Computed values

Q: What does r2SCAN+rVV10 give for the reaction HfCl4 → HfCl3* + Cl* at a full inhibitor layer of 3-hexyne (bound by hexyne → C6H9* + ½ H2; 3.4 per nm²), less one molecule per cell, on clean (110) facet of W (1.48 nm² surface unit cell) (remark: not checked against measurements)?
A: The reaction energy from the separated reactants to the adsorbed products is -2.10 eV.

Q: What does HSE06 on r2SCAN geometries give for an In atom (neighbours O at 2.02, 2.07, 2.09, 2.13 and 2.21 Å; nearest metal In at 3.08 Å; 5.3 Å from the defect) at an O vacancy (charge +1; the missing O was bonded to 2 In and 2 Ga; nearest metals Ga at 1.8 Å, Ga at 1.9 Å, In at 2.6 Å, In at 2.9 Å and Ga at 3.4 Å) in amorphous In-Ga-O with In:Ga = 2:1 (remark: a learned potential made the glass; this form is never the stable one in HSE06)?
A: The N$_{s}$↑ − N$_{s}$↓ in the atom's PAW sphere is 0.002 electrons, the atomic p spin population (PAW sphere) is 0.003 electrons and the on-site d spin population (PAW sphere) is 0.001 electrons.

Task: estimate the ωB97X-D3(BJ) result for gaseous SiF(OH)3 (name: fluorotrihydroxysilane).
Answer: d(Si–F) 1.591 Å, r(Si-O) (center to ligand) 1.632 Å, smallest F–Si–O valence angle 104 deg, widest F–Si–O angle 112 deg, smallest oxygen–silicon–oxygen angle 107 deg and largest ∠O–Si–O 115 deg

Q: What does ωB97M-V//ωB97X-D3(BJ) give for gaseous Rh(iPr-amd) (name: (N,N'-diisopropylacetamidinato)rhodium) (remark: a ground state's spin is unsure)?
A: The Rh 5s AO contribution to the excess-electron MO (optimized anion) is 71 %, the N 2p AO contribution to the excess-electron MO (optimized anion) is 5 %, the portion of the geometry-optimised anion's extra-electron orbital falling outside the shells occupied in the free atoms is 18 % and the root-mean-square orbital radius r$_{rms}$ of the excess electron (relaxed anion) is 2.6 Å.

Q: What does r2SCAN on r2SCAN+rVV10 geometries give for a freestanding HfO$_{2}$ membrane with ($\bar{1}$11) faces and 8 cation layers, derived from the monoclinic P21/c polymorph (no adsorbates) (remark: not checked against measurements)?
A: The E$_{surf}$ (mean of both faces) is 1.26 J/m², the energy difference E − E$_{m}$ (m: bulk monoclinic P21/c phase) is 214.2 meV per cation and the abs(E$_{vac}$(top face) − E$_{vac}$(bottom face)) is 0.00 eV.

Q: What does r2SCAN+rVV10 give for a short-circuited LaNiO$_{3}$(001)/wurtzite AlN(0001)/LaNiO$_{3}$(001) capacitor with LaO-terminated electrodes (t = 8 cation planes, LaNiO$_{3}$ (Pm-3m perovskite) strained to film, abrupt, single-domain) (remark: the same calculation in HSE06 missed its lab check; an electrode reconstructed; a band edge is near the Fermi level in r2SCAN+rVV10, so carriers may spill into the film)?
A: The Φ$_{n}$ (P pointing away from the interface) is 4.59 eV, the Φ$_{n}$ (P pointing toward the interface) is 0.17 eV, the hole barrier Φ$_{h}$ at the interface with negative bound polarization charge is 0.18 eV and the hole barrier Φ$_{h}$ at the interface with positive bound polarization charge is 4.60 eV.

Q: What does LAK on r2SCAN geometries give for an In atom (neighbours O at 2.10, 2.15, 2.15 and 2.21 Å; nearest metal In at 2.90 Å; 4.79 Å from the defect) with the most spin in its sphere at an O vacancy holding one H (charge 0; as H on metal; the missing O was bonded to 2 In and 2 Ga; nearest metals Ga at 2.0 Å, In at 2.3 Å, Ga at 2.4 Å, In at 2.4 Å and Ga at 3.4 Å) in amorphous In-Ga-O with In:Ga = 3:1 (remark: a learned potential made the glass; it may ionize in a larger cell; this form is never the stable one in HSE06)?
A: The N$_{s}$↑ − N$_{s}$↓ in the atom's PAW sphere is 0.134 electrons, the atomic p spin population (PAW sphere) is 0.106 electrons and the on-site d spin population (PAW sphere) is 0.002 electrons.

Q: What does DFT (r2SCAN) give for an O vacancy decorated with 2 F near the interface of amorphous SiO$_{2}$ on amorphous InGaZnO$_{4}$ (model no. 2) (d$_{int}$ = 0.5 Å (in a-InGaZnO$_{4}$, from interface #2)) (remark: one site in one model; shallow levels aren't counted)?
A: The thermodynamically stable charge state for all Fermi levels in the gap of amorphous InGaZnO$_{4}$ is 0.00 e.